| Crystal | Case | Functional | Remark | Wavenumber of the highest harmonic normal mode of the defect in a frozen host [cm^-1] | AIM charge q(F) of that atom [e] |
|---|---|---|---|---|---|
| fluorine interstitial (F_i) in low-density amorphous InGaZnO4, density 5.24 g/cc | charge state -1, F⁻ ion bound to Zn (2.00 Å) and Zn (2.03 Å) | r2SCAN | a learned potential made the glass | 343 | -0.78 |